First-principles data

HCOOH* → CHOH* + O* on Ru(0001) already carrying 9.8 × 10¹⁴ CO/cm², A = 1.02 nm² by r²SCAN+rVV10//rev-vdW-DF2 (remark: the same calculation in rev-vdW-DF2 missed its lab check on clean surfaces' barriers; any barrier to entering the layer is left out) → transition-state energy relative to the gas-phase reactant 0.09 eV
H2S adsorbed on bare θ-TaN(0001), ending in Ta, coverage 1.12 per nm², intact by rev-vdW-DF2 (remark: the same calculation in r2SCAN+rVV10 missed its lab check; the surface is metastable, as it has a lower form; at best metastable, as a reacted form is lower in r2SCAN+rVV10) → adsorbate binding energy Eb (more negative = stronger binding) -1.57 eV
amorphous In-Ga-Zn oxide (In:Ga:Zn = 1:1:2), Zn atom (neighbours O at 1.84, 1.92 and 1.95 Å; nearest metal In at 2.89 Å; 2.16 Å from the defect) at an O vacancy (charge +1; the missing O was bonded to 1 In, 1 Ga and 2 Zn; nearest metals Ga at 1.7 Å, Zn at 2.2 Å, In at 2.4 Å, Zn at 2.9 Å and Ga at 3.2 Å) by HSE06 on r²SCAN geometries (remark: not checked against measurements; a learned potential made the glass; the isotropic part lacks core polarization; this form is never the stable one in HSE06) → ⁶⁷Zn isotropic hf coupling 31.0 MHz, smallest-magnitude ⁶⁷Zn A-tensor principal component 25.2 MHz, intermediate-magnitude principal component of the zinc-67 hyperfine interaction 26.9 MHz, ⁶⁷Zn hyperfine principal value (largest in magnitude) 40.8 MHz
clean (100)-oriented TiN surface, tricarbonyl(trimethylenemethane)ruthenium adsorbed on a full inhibitor layer of benzenethiol (bound by PhSH → C6H5S* + ½ H2; 2.8 per nm²), supercell area of 1.78 nm² by r²SCAN+rVV10 (remark: its electronic state is in doubt) → shortest O–H distance between the molecule and an inhibitor (O in the molecule, H in the inhibitor) 2.60 angstrom, vertical distance of the precursor's Ru above the undisturbed layer's highest heavy atom 1.0 angstrom, q_Bader of the adsorbed molecule -0.03 e
CH2CHCHCCH2 adsorbed on Ni/Si-terminated NiSi(010) (axes b < a < c) by rev-vdW-DF2 → adsorption-induced change in zero-point energy 0.08 eV, adsorbate net charge from Bader charge analysis -1.80 e, adsorbate-induced work function change, one adsorbate per 1.16 nm² -0.64 eV, highest harmonic wavenumber of the adsorbate 3072 cm⁻¹
reaction Fe(CO)4(OH2)⁺(g) → Fe(CO)3(OH2)⁺(g) + CO(g) by ωB97M-V//ωB97X-D3(BJ) (remark: not checked against measurements; far from the other functionals; the double hybrid and the other functionals disagree; a ground state's spin is unsure) → energy of dissociation at 0 K 0.49 eV
aqueous reaction in which HBr breaks the Sn-O bond of the Sn(CH3)(OH)2-OSn(OH)2CH3 cluster (a model for a tin-oxo metal oxide resist), via initial addition of the incoming ligand to the metal, 1 M etchant as a preformed complex, 3 added explicit waters by ωB97M-V/C-PCM//B3LYP-D4 (remark: this method missed its lab check; the change with temperature is unreliable; rough, as its top isn't a saddle; the metal has fewer neighbors than in many solids, so may react far more easily than its film; the metal may hold too few waters; ωB97M-V's barriers on metals are below measured ones; forms with a further bridge, which can be much lower, were left out) → decadic logarithm of the Eyring–Polanyi rate per bond in s⁻¹ at 80 °C with the pre-formed etchant complex at 1 mol dm⁻³ 4.8
gas-phase DEA reaction FeBr(CO)4 + e⁻ → Fe(CO)4 + Br⁻ by ωB97M-V//ωB97X-D3(BJ) (remark: not checked against measurements; a ground state's spin is unsure) → thermochemical reaction threshold ΔE(0 K) -0.54 eV
cubic tantalum monocarbide by PBEsol (remark: not checked against measurements) → (ħω_p)² 68.8 eV²
cyclo[CCCH2CHCCCHCH2]* → CCHCH2CCCH2CHC* on Rh(211) by harmonic transition-state theory on optB88-vdW//rev-vdW-DF2 (remark: the same calculation in rev-vdW-DF2 missed its lab check on barriers) → decadic logarithm of the forward rate coefficient in s⁻¹ at 200 °C 3.6, decadic logarithm of the forward rate coefficient in s⁻¹ at 300 °C 5.4, decadic logarithm of the forward rate coefficient in s⁻¹ at 400 °C 6.6, log10 of the reverse rate constant in s⁻¹ at 300 °C 1.8
AlN(10-10) (clean surface), C atom (in CH3; bonded to 3 H, and to Al of the surface) of reacted SiMe4 (split into C3H9Si (on Al and N) and CH3 (on Al)), adsorbed at an areal density of 1.08/nm² by HSE06 ΔSCF on r²SCAN+rVV10 geometries (remark: its lab check passed, but had no case like this; other products may be lower) → C 1s core-electron binding energy (CEBE) from the adsorbate-free substrate's vacuum level on a scale anchored to one measured line 287.82 eV
non-crystalline InGaZnO4, In atom (bonded to 5 O; 2.69 Å from the defect) at interstitial H (charge +1; as a hydroxyl; nearest metals Ga at 2.5 Å, In at 2.7 Å, In at 2.8 Å, Ga at 3.1 Å and In at 3.1 Å) by r2SCAN (remark: not checked against measurements; a learned potential made the glass; without the cell's charged background, about 0.2 eV higher per unit of positive charge; with the core hole its sign may differ) → initial-state In 1s core-level shift (CLS) from the mean In binding energy in the defect-free film 0.07 eV, initial-state contribution to the In 1s binding energy shift, referenced to the same atom with no defect present 0.31 eV
Langmuir–Hinshelwood step N(CH3)2* + N2H4* → HN(CH3)2* + NH2NH* on Mo(111) by harmonic transition-state theory on rev-vdW-DF2 (remark: this method missed its lab check on barriers) → log10 of the forward reaction rate per site in s⁻¹ at unit coverages and 200 °C 10.1, log10 of the forward reaction rate per site in s⁻¹ at unit coverages and 300 °C 10.6, log10 of the forward reaction rate per site in s⁻¹ at unit coverages and 400 °C 10.9, base-10 logarithm of the per-site reverse rate constant in s⁻¹ at 300 °C and unit coverages 5.9
the aqueous cleavage of the Ge-Si bond of GeH3-SiH3 (a cluster model of SiGe) by F⁻, 3 further explicit waters, etchant at 1 mol/L, an alternative to the lowest path found, direct path with no adduct by LC-ωPBE-D3(BJ)/SMD//B3LYP-D4 (remark: this method missed its lab check; ωB97M-V's barriers for Ge and SiGe are far above those from measured etch rates) → Gibbs free energy barrier at 25 °C (largest rise from the reactants or any preceding minimum) 188.8 kJ mol⁻¹
Si(OH)(OtBu)3 adsorbed on α-cristobalite SiO2(101) with 4.9 single silanols per nm², adsorbed as the whole molecule, 0.61 per square nanometre by HSE06-D3//r²SCAN+rVV10 (remark: the same calculation in r2SCAN+rVV10 missed its lab check) → adsorbate binding energy Eb (more negative = stronger binding) -1.59 eV
CH3C(C)NC* → CH3CC* + CN* on Al/Co-terminated CoAl(110) by harmonic transition-state theory on r²SCAN+rVV10//rev-vdW-DF2 (remark: the same calculation in rev-vdW-DF2 missed its lab check on barriers; the slab's lower magnetic state isn't used) → base-10 logarithm of the per-site reverse rate constant in s⁻¹ at 300 °C and unit coverages 2.6
fluorinated α-Al2O3(0001), with 15.3 F per nm², reaction Al(C2H5)* + F* + Zn(C2H5)2(g) → Al(C2H5)2* + ZnF(C2H5)(g) at a top Al atom (originally bonded to 3 O and 3 F), 1.37 nm² cell by HSE06-D3(BJ)//r²SCAN+rVV10 (remark: not checked against measurements) → ΔE_uptake of the ligand 2.12 eV
one Ti atom on a free-standing octahedral (1T) PtSe2 monolayer missing one Se atom from the upper face and a nearest Se atom from the lower face by r²SCAN+rVV10 (remark: not checked against measurements; may not be converged; a trap on the path costs more to leave) → out-of-plane migration barrier through the layer from the landing site 0.40 eV
silicon-I, Ta_Si defect, total magnetic moment 1 μB for q = 0 and 2 μB for q = -1 by r2SCAN (remark: from an extrapolated curve; such barriers missed their lab check, and real ones can be far lower) → classical hole-capture energy barrier from the crossing of the configuration-coordinate curves, initial charge -1 2.18 eV
aqueous [Te(OH)3(H2O)2]⁺, distorted square pyramidal, singlet by ωB97M-V/SMD//B3LYP-D4 with no outer waters → Te IAO atomic charge 2.15 e, mean q_IAO per OH ligand -0.45 e, mean IAO fragment charge per aquo ligand 0.10 e, most positive H atomic charge (IAO) 0.429 e
one W atom on free-standing pristine monolayer 1H-WSe2, where it lands by r²SCAN+rVV10 (remark: this method missed its lab check) → absolute out-of-plane displacement from the sheet mid-plane 3.28 angstrom
monoclinic HfO2 (P21/c), In on Hf's site next to a vacancy of O, charge -2, spin 1/2, on the O site with 3 Hf at a mean 2.08 Å, about C1 symmetry, nucleus: Hf with 7 O at 2.05 to 2.23 Å, 3.42 Å from the atom with the most spin by PBEsol on HSE06 geometries → Voronoi atomic spin population ρ 0.018 electrons
aqueous [CoF3(OH)(H2O)2]⁻, octahedral, singlet by B3LYP-D4/C-PCM with 12 explicit outer waters (remark: a species may have a lower form; a structure keeps a stray imaginary mode) → average Co–F bond length 1.872 angstrom, ⟨r(Co–OOH)⟩ 1.879 angstrom, mean Co–O(water) bond distance 1.957 angstrom, number of H-bonds donated by the solute to the outer waters 5, number of H-bonds accepted from outer-shell waters 8
the reaction SiCl2N(CH3)2* → N(CH3)2* + SiCl2* on Si-terminated ZrSi2(021) (axes c < a < b) by rev-vdW-DF2 (remark: this method missed its lab check) → activation energy (Ea) relative to the adsorbed reactant state 0.55 eV
fcc platinum, Cu_Pt-Va_Pt, most stable configuration on the diffusion path by RPBE (remark: a rival form or path lies close; the same calculation in PBEsol missed its lab check) → minimum principal component of the elastic dipole tensor (positive = expansive) -14.6 eV, median of the three elastic dipole tensor eigenvalues (positive when the crystal tends to expand) -14.3 eV, maximum eigenvalue of the elastic dipole tensor Pij (positive = expansive) -14.3 eV
first transition state in the aqueous cleavage of the Si-O bond of Si(OH)3-OH by HF2⁻ with NH4⁺, 3 further explicit waters, etchant at 1 mol/L, its parts already together, associative path; at this point: Si-F forms and H transfer by ωB97M-V/SMD//B3LYP-D4 → Wiberg bond index of the Si–O bond to the leaving group 0.71, IAO partial charge of the central Si 1.92 e, IAO charge on the leaving O -0.90 e, Wiberg bond index (WBI) for the incipient Si–F bond 0.21
bixbyite indium sesquioxide (Ia-3, cubic), S_O defect, ground-state structure at each charge state q by DD-r²SCAN (remark: not checked against measurements) → ε(+2/0) − Ev 1.95 eV, rate of change with pressure of ET − EV for the (+2/0) level -4 meV/GPa, pressure coefficient of the energy separation from the (+2/0) level up to the CBM 39 meV/GPa
wurtzite GaN with Sc on 37.5% of the cation sites, stress-free, one quasi-random Ga30Sc18N48 cell by PBEsol (remark: not checked against measurements) → low-frequency dielectric constant for E ⊥ c, clamped cell 11.37, static dielectric tensor component ε33 at fixed strain 14.24
ferroelectric LiTaO3 (R3c), Al on Li's site, with the pure elements as reservoirs by r²SCAN with HSE06 band edges (remark: not checked against measurements) → formation energy with the Fermi level at midgap -2.85 eV, most stable charge state with the Fermi level at midgap 2 e
CH3C(CH2)NCHCNC dissociation into CH3C(CH2)NCHC and CN on the Ni-terminated (100) surface of δ-Ni2Si (lattice axes b < a < c) by harmonic transition-state theory on rev-vdW-DF2 (remark: this method missed its lab check on barriers) → decadic logarithm of the forward rate coefficient in s⁻¹ at 200 °C 4.3, decadic logarithm of the forward rate coefficient in s⁻¹ at 300 °C 5.9, decadic logarithm of the forward rate coefficient in s⁻¹ at 400 °C 7.0
5-layer stack of MoS2 in AbA CaC AcA CaC AcA stacking, stacking order: bottom → top, anions: uppercase by LDA (remark: not checked against measurements) → separation of the closest atomic planes of layers 1 and 2 (numbered bottom to top) 2.896 angstrom, separation of the closest atomic planes of layers 2 and 3 (numbered bottom to top) 2.929 angstrom, separation of the closest atomic planes of layers 3 and 4 (numbered bottom to top) 2.929 angstrom, separation of the closest atomic planes of layers 4 and 5 (numbered bottom to top) 2.925 angstrom
gamma-ZrH (P42/mmc), r2SCAN structure by HSE06 → ρ₀λ product along a (constant mean free path approximation) 28.7 ×10⁻¹⁶ Ω m², ρ₀λ product along c (constant mean free path approximation) 9.19 ×10⁻¹⁶ Ω m², resistivity-mean free path product ρλ in the constant-λ approximation (from the orientationally averaged conductivity) 16.8 ×10⁻¹⁶ Ω m²